Calculated properties

Crystal & Symmetry & Functional & Average volume per atom [A^3/atom] \\
\hline
InGaCl6 & C2 & r²SCAN+D3(BJ) & 24.7 \\